{"compound": "post-perovskite IrCaO3", "system": "(110) surface, 6.0 Å film", "method": "r2SCAN", "D(E) averaged from about 0.2 eV below to about 0.2 eV above EF [states/eV per atom]": 0.331, "spin polarisation near the Fermi level [%]": 10.51}
{"compound": "Ga2MoTa3C2", "space_group": "P3m1, No. 156", "system": "(11-20) surface, 6.2 Å film", "method": "vdW-DF3-opt1", "D(E) averaged from about 0.2 eV below to about 0.2 eV above EF [states/eV per atom]": 0.611}
{"compound": "Sc3Au2Ga4", "space_group": "C2/m", "method": "HSE12s", "D(E) averaged from about 0.2 eV below to about 0.2 eV above EF [states/eV per atom]": 0.358}
{"compound": "Ga2Sc4O", "system": "(100)-cut slab, about 8 Å thick (on the ordered crystal's own axes), with Lu for the outermost Sc", "method": "optB88-vdW", "D(E) averaged from about 0.2 eV below to about 0.2 eV above EF [states/eV per atom]": 0.671}
{"compound": "Mn2SrC2", "space_group": "I4/mmm, No. 139", "method": "PBEsol", "remark": "doubtful: it relaxed to a cell whose proportions differ from the given one's by over 8%", "D(E) averaged from about 0.2 eV below to about 0.2 eV above EF [states/eV per atom]": 0.693, "spin polarisation near the Fermi level [%]": -16.99, "largest local spin magnetic moment μ_spin [μB]": 0.890}
{"compound": "TaNiSi", "space_group": "R-3m", "system": "(11-20) surface, 5.8 Å film", "method": "r2SCAN", "D(E) averaged from about 0.2 eV below to about 0.2 eV above EF [states/eV per atom]": 0.689}
{"compound": "MoTi4", "space_group": "I4/m, No. 87", "method": "r2SCAN+D3(BJ)-ATM", "D(E) averaged from about 0.2 eV below to about 0.2 eV above EF [states/eV per atom]": 1.484}
{"compound": "Cu2AgRu", "system": "(11-20)-cut slab, about 8 Å thick, with Pt for the outermost Ag", "method": "LDA", "D(E) averaged from about 0.2 eV below to about 0.2 eV above EF [states/eV per atom]": 0.826}
{"compound": "TiZr2HfN4", "space_group": "P-6m2, No. 187", "system": "(11-20) surface, 4.6 Å film", "method": "HSE06", "D(E) averaged from about 0.2 eV below to about 0.2 eV above EF [states/eV per atom]": 0.469}
{"compound": "CaMg5La2", "space_group": "I4/mmm", "method": "r2SCAN+SOC", "D(E) averaged from about 0.2 eV below to about 0.2 eV above EF [states/eV per atom]": 0.745}
{"compound": "Rh3V2", "space_group": "Immm, No. 71", "system": "(001) surface, 20.6 Å film", "method": "r2SCAN+SOC", "D(E) averaged from about 0.2 eV below to about 0.2 eV above EF [states/eV per atom]": 1.029}
{"compound": "Sc8C2N3", "space_group": "C2/m, No. 12", "system": "(110) surface, 5.5 Å film", "method": "PBEsol", "D(E) averaged from about 0.2 eV below to about 0.2 eV above EF [states/eV per atom]": 0.980}
{"compound": "MnTaTi", "space_group": "I4mm, No. 107", "method": "HSE06", "D(E) averaged from about 0.2 eV below to about 0.2 eV above EF [states/eV per atom]": 0.643, "Fermi-surface average of vF [10⁵ m/s]": 3.961}
{"compound": "CrV3", "space_group": "P4/mmm, No. 123", "system": "(110) surface, 4.1 Å film", "method": "HSE06", "D(E) averaged from about 0.2 eV below to about 0.2 eV above EF [states/eV per atom]": 1.130}
{"compound": "NbZnGa", "space_group": "P4/nmm", "method": "WC", "D(E) averaged from about 0.2 eV below to about 0.2 eV above EF [states/eV per atom]": 0.231}
{"compound": "Ru2LaGeN", "space_group": "Cmcm, No. 63", "system": "(100) surface, 7.9 Å film", "method": "rev-vdW-DF2", "D(E) averaged from about 0.2 eV below to about 0.2 eV above EF [states/eV per atom]": 0.751}
{"compound": "Mo3CrC2N2", "space_group": "P3m1, No. 156", "system": "(11-20) surface, 5.6 Å film", "method": "r2SCAN", "D(E) averaged from about 0.2 eV below to about 0.2 eV above EF [states/eV per atom]": 0.467, "spin polarisation near the Fermi level [%]": 9.63}
{"compound": "PtNbGe", "space_group": "Pnma, No. 62", "system": "(001) surface, 7.5 Å film", "method": "optB88-vdW", "D(E) averaged from about 0.2 eV below to about 0.2 eV above EF [states/eV per atom]": 0.761}
{"compound": "ZnAuLa2Si2", "space_group": "P-6m2, No. 187", "system": "(11-20) surface, 4.3 Å film", "method": "r2SCAN+SOC", "D(E) averaged from about 0.2 eV below to about 0.2 eV above EF [states/eV per atom]": 0.846}
{"compound": "Ta2Mo3S10", "space_group": "Cm", "system": "sheet, 2 layers", "method": "rev-vdW-DF2", "D(E) averaged from about 0.2 eV below to about 0.2 eV above EF [states/eV per atom]": 0.322}
{"compound": "IrBaAs2", "space_group": "Cmcm, No. 63", "system": "(001) surface, 6.8 Å film", "method": "HSEsol", "D(E) averaged from about 0.2 eV below to about 0.2 eV above EF [states/eV per atom]": 0.609}
{"compound": "MoRhPt", "space_group": "I4mm", "system": "(110) surface, 9.7 Å film", "method": "r2SCAN", "D(E) averaged from about 0.2 eV below to about 0.2 eV above EF [states/eV per atom]": 1.055}
{"compound": "TiFeCoSn", "space_group": "F-43m", "system": "(110) surface, 4.2 Å film", "method": "SOGGA", "remark": "doubtful", "D(E) averaged from about 0.2 eV below to about 0.2 eV above EF [states/eV per atom]": 1.385, "spin polarisation near the Fermi level [%]": -36.83, "largest local spin magnetic moment μ_spin [μB]": 1.868}
{"compound": "Rh4CoNi5", "space_group": "C2/m", "system": "(100) surface, 19.1 Å film", "method": "r2SCAN", "D(E) averaged from about 0.2 eV below to about 0.2 eV above EF [states/eV per atom]": 0.894, "spin polarisation near the Fermi level [%]": -55.99, "largest local spin magnetic moment μ_spin [μB]": 2.215}
{"compound": "Hf5ScC6", "space_group": "C2/m, No. 12", "system": "(010) surface, 14.7 Å film", "method": "optB88-vdW", "D(E) averaged from about 0.2 eV below to about 0.2 eV above EF [states/eV per atom]": 0.323}
{"compound": "ZnHfMg", "space_group": "P4/nmm, No. 129", "system": "(100) surface, 4.8 Å film", "method": "PBEsol", "D(E) averaged from about 0.2 eV below to about 0.2 eV above EF [states/eV per atom]": 0.386}
{"compound": "MgYPdAg", "space_group": "F-43m", "method": "rVV10", "D(E) averaged from about 0.2 eV below to about 0.2 eV above EF [states/eV per atom]": 0.653, "Fermi-surface average of vF [10⁵ m/s]": 5.883}
{"compound": "Zn3Cu2PtHf3", "space_group": "P-62m, No. 189", "system": "(10-10) surface, 5.9 Å film", "method": "GAM", "D(E) averaged from about 0.2 eV below to about 0.2 eV above EF [states/eV per atom]": 1.279}
{"compound": "Zr4AuIn3", "space_group": "P4/mmm", "system": "(110) surface, 11.0 Å film", "method": "vdW-DF3-opt1", "D(E) averaged from about 0.2 eV below to about 0.2 eV above EF [states/eV per atom]": 0.952}
{"compound": "Co4Ni", "space_group": "Immm", "system": "(010) surface, 7.0 Å film", "method": "HSE06", "remark": "doubtful: the cells may be in different spin or electronic states, so their differences needn't come from the stated change", "D(E) averaged from about 0.2 eV below to about 0.2 eV above EF [states/eV per atom]": 0.206, "spin polarisation near the Fermi level [%]": 5.33, "largest local spin magnetic moment μ_spin [μB]": 2.097}
{"compound": "Sn4Sr", "space_group": "Cmcm, No. 63", "method": "r2SCAN+SOC", "D(E) averaged from about 0.2 eV below to about 0.2 eV above EF [states/eV per atom]": 0.467}
{"compound": "RuHfSi", "space_group": "Pnma, No. 62", "system": "(100) surface, 6.4 Å film", "method": "r2SCAN+D3(BJ)-ATM", "D(E) averaged from about 0.2 eV below to about 0.2 eV above EF [states/eV per atom]": 0.821}